With MACE-MPA-0 (machine-learned potential), we obtain for TaMo2Si6 (C222) a ΔE_f of -0.47 eV atom⁻¹.
With GLLB-SC, we obtain for SrSnCl6 (Fm-3m) (remark: doubtful) a m_h* (harmonic average over directions) of 2.740 m₀.